Simulation summary

Calculations on interstitial H near the interface of nitrided SiO2 on Si(110) (9.4 Å into the Si from interface 1, bonded to 2 Si at charge +1, bonded to 1 Si at charge -1) with DFT (r2SCAN) (remark: one site in one model; its depth differs with its charge; the same calculation in HSE06 missed its lab check) yield an effective correlation energy U (charge 0) of -0.06 eV.
Calculations on an As vacancy near the interface of Al2O3 on cation-terminated In0.5Ga0.5As(001) (7.9 Å into the In0.5Ga0.5As from interface 1, the upper cation-terminated (001) face of In0.5Ga0.5As against Al2O3, at a site bonded to 2 Ga + 2 In) with DFT (r2SCAN) (remark: one site in one model; the same calculation in HSE06 missed its lab check) yield an effective correlation energy U (charge +1) of 1.29 eV.
Calculations on interstitial C near the SiO2/4H-SiC interfaces on both polar faces (6.1 Å into the 4H-SiC from interface 2, the C face, (000-1), of 4H-SiC against SiO2, bonded to 1 C + 2 Si at charge +2, bonded to 4 Si at charge -2) with TASK (remark: one site in one model; a lower state of another sort isn't counted; the defect moves or rebonds away from this site; its depth differs with its charge; the same calculation in HSE06 missed its lab check) yield an effective correlation energy U (charge -1) of -0.07 eV.
Calculations on an O vacancy near the interface of HfO2 on Ge(001) (0.4 Å into the amorphous HfO2 from interface 1, the upper (001) face of Ge against HfO2, at a site bonded to 2 Ge + 1 Hf) with DFT (r2SCAN) (remark: one site in one model; a nearby site is lower; a lower state of another sort isn't counted; includes a wider rearrangement of the stack; the carrier is trapped on other atoms nearby; a lower structure may be missing; a broken-symmetry spin state; the same calculation in HSE06 missed its lab check) yield an effective correlation energy U (charge +1) of -0.01 eV.
With TASK, we obtain for a regular O atom (as a self-trapping site) near the interface of amorphous HfO2 on amorphous SiO2 (1.1 Å into the amorphous HfO2 from interface 1, at a site bonded to 2 Hf) (remark: one site in one model; the same calculation in HSE06 missed its lab check) an effective correlation energy U (charge +1) of -0.17 eV.
Calculations on O-vacancy defect near the interface of an amorphous La2O3 film on amorphous HfO2 (0.4 Å into the amorphous HfO2 from interface 2, at a site bonded to 3 Hf + 1 La) with hybrid DFT (HSE06) (remark: one site in one model; not converged with the cell's size; this method missed its lab check) yield an effective correlation energy U (charge 0) of 0.64 eV and an effective correlation energy U (charge -1) of 0.12 eV.
With TASK, we obtain for a missing Ge atom close to the SiO2/Ge(001) heterointerface (3.4 Å into the Ge from interface 1, at a site bonded to 4 Ge) (remark: one site in one model; not converged with the cell's size; the same calculation in HSE06 missed its lab check) an effective correlation energy U (charge -2) of 0.62 eV and an effective correlation energy U (charge -3) of 0.33 eV.
With hybrid DFT (HSE06), we obtain for an O vacancy near the amorphous SiO2/β-Ga2O3(-201) interface (3.0 Å into the β-Ga2O3 from interface 2, at a site bonded to 4 Ga) (remark: one site in one model; includes a wider rearrangement of the stack; not converged with the cell's size; this method missed its lab check) an effective correlation energy U (charge +1) of -1.36 eV.
With DFT (r2SCAN), we obtain for near-interface V_Ge in a SiO2/Si0.75Ge0.25(001) stack (Si0.75Ge0.25 strained to the Si lattice) (4.7 Å into the Si0.75Ge0.25 from interface 2, at a site bonded to 1 Ge + 3 Si) (remark: one site in one model; a nearby site is lower; a lower state of another sort isn't counted; the same calculation in HSE06 missed its lab check) an effective correlation energy U (charge +1) of 0.33 eV.
With TASK, we obtain for interstitial H near the interface of SiO2 on GaN(1-100) (3.5 Å into the amorphous SiO2 from interface 2, bonded to 1 O at charge +1, bonded to 1 Si at charge -1) (remark: one site in one model; its depth differs with its charge; the same calculation in HSE06 missed its lab check) an effective correlation energy U (charge 0) of -3.73 eV.
With hybrid DFT (HSE06), we obtain for N_i near the a-Al2O3/a-InGa3Zn2O8 interface (0.7 Å into the amorphous InGa3Zn2O8 from interface 2, bonded to 1 In + 2 O at charge +3, bonded to 1 Ga + 1 O + 2 Zn at charge -1) (remark: one site in one model; includes a wider rearrangement of the stack; not converged with the cell's size; this method missed its lab check) an effective correlation energy U (charge +2) of 0.48 eV.
With DFT (r2SCAN), we obtain for O_i defect in amorphous In-Ga-Zn oxide, cation ratio In:Ga:Zn = 1:1:2 (at a site where it rests at charge 0 as a peroxide ion, with O bonded to Ga at 1.89 Å, Ga at 1.97 Å, and O bonded to Zn at 2.10 Å, In at 2.14 Å) (remark: a learned potential made the glass; not checked against measurements, and a related check on crystals missed; a single hole may be bound too weakly; one site in one model; includes a lasting rearrangement of the glass; a lower form of another sort isn't counted; the holes would rather be in the valence band) an effective correlation energy U of -0.67 eV.
Calculations on V_Al near the SiO2/Al0.25Ga0.75N interface on the polar faces of Al0.25Ga0.75N (5.8 Å into the Al0.25Ga0.75N from interface 1, the metal face, (0001), of Al0.25Ga0.75N against SiO2, at a site bonded to 4 N) with HISS (remark: one site in one model; a broken-symmetry spin state; the same calculation in HSE06 missed its lab check) yield an effective correlation energy U (charge 0) of 0.46 eV.
With DFT (r2SCAN), we obtain for V_O near the HfO2/GaN(0001) interface (4.7 Å into the amorphous HfO2 from interface 2, the N face, (000-1), of GaN against HfO2, at a site bonded to 3 Hf) (remark: one site in one model; not converged with the cell's size; a lower structure may be missing; the same calculation in HSE06 missed its lab check) an effective correlation energy U (charge +1) of -0.51 eV.
With HISS, we obtain for O_i near the a-ZrO2/a-Al2O3 interface (1.5 Å into the amorphous Al2O3 from interface 1, bonded to 1 Al + 3 Zr at charge +2, bonded to 3 Al + 1 Zr at charge -2) (remark: one site in one model; the defect moves or rebonds away from this site; not converged with the cell's size; its depth differs with its charge; the same calculation in HSE06 missed its lab check) an effective correlation energy U (charge 0) of 2.00 eV.
With DFT (r2SCAN), we obtain for an O vacancy near the interface of m-ZrO2(001) on a-SiO2 (3.5 Å into the amorphous SiO2 from interface 2, at a site bonded to 2 Si) (remark: one site in one model; a nearby site is lower; a lower state of another sort isn't counted; includes a wider rearrangement of the stack; the same calculation in HSE06 missed its lab check) an effective correlation energy U (charge +1) of -1.79 eV.
Calculations on O_i defect in amorphous In-Ga-Zn oxide, cation ratio In:Ga:Zn = 4:2:3 (at a site where it rests at charge 0 as a peroxide ion, with O bonded to Zn at 1.91 Å, In at 2.18 Å, and O bonded to In at 2.22 Å, In at 2.28 Å, In at 2.31 Å) with DFT (r2SCAN) (remark: a learned potential made the glass; not checked against measurements, and a related check on crystals missed; a single hole may be bound too weakly; one site in one model; a lower form of another sort isn't counted; the holes would rather be in the valence band) yield an effective correlation energy U of -0.22 eV.
Calculations on O_i near the a-HfO2/1L-WS2 interface (3.7 Å into the amorphous HfO2 from interface 2, bonded to 2 Hf at charge 0, bonded to 4 Hf at charge -2) with r2SCAN+rVV10 (remark: one site in one model; includes a wider rearrangement of the stack; the defect moves or rebonds away from this site; its depth differs with its charge; the same calculation in HSE06 missed its lab check) yield an effective correlation energy U (charge -1) of -1.05 eV.
Calculations on near-interface P_In in an Al2O3/InP(001) stack with an In-terminated InP surface (3.0 Å into the InP from interface 1, the upper cation-terminated (001) face of InP against Al2O3, at a site bonded to 4 P) with hybrid DFT (HSE06) (remark: one site in one model; includes a wider rearrangement of the stack; not converged with the cell's size; this method missed its lab check) yield an effective correlation energy U (charge +1) of -0.79 eV.
With hybrid DFT (HSE06), we obtain for H_i near the a-La2O3/a-SiO2 interface (3.5 Å into the amorphous SiO2 from interface 2, bonded to 1 O at charge +1, bonded to 1 Si at charge -1) (remark: one site in one model; includes a wider rearrangement of the stack; its depth differs with its charge; this method missed its lab check) an effective correlation energy U (charge 0) of -3.15 eV.
Calculations on As on Ga's site near the interface of HfO2 on GaAs(110) (1.1 Å into the GaAs from interface 2, the lower (110) face of GaAs against HfO2, at a site bonded to 3 As + 1 O) with TASK (remark: one site in one model; the same calculation in HSE06 missed its lab check) yield an effective correlation energy U (charge +1) of -0.44 eV.
Calculations on Ga_Hf near the a-HfO2/a-InGa3Zn2O8 interface (1.9 Å into the amorphous HfO2 from interface 1, at a site bonded to 6 O) with TASK (remark: one site in one model; involves a charge at which the stack's own anions bond to each other; not converged with the cell's size; the same calculation in HSE06 missed its lab check) yield an effective correlation energy U (charge 0) of -0.24 eV.
Calculations on interstitial O in the near-interface region of the Al2SiO5/GaN(0001) system (1.3 Å into the amorphous Al2SiO5 from interface 2, the N face, (000-1), of GaN against Al2SiO5, bonded to 2 Al + 1 Si at charge +2, bonded to 3 Al at charge -2) with TASK (remark: one site in one model; includes a wider rearrangement of the stack; the defect moves or rebonds away from this site; its depth differs with its charge; the same calculation in HSE06 missed its lab check) yield an effective correlation energy U (charge -1) of -1.71 eV.
Calculations on a single oxygen vacancy near the interface between (100)-oriented orthorhombic Hf0.5Zr0.5O2 and the amorphous Al2O3 beneath it (1.9 Å into the amorphous Al2O3 from interface 2, at a site bonded to 3 Al) with TASK (remark: one site in one model; not converged with the cell's size; a lower structure may be missing; the same calculation in HSE06 missed its lab check) yield an effective correlation energy U (charge +1) of -1.31 eV.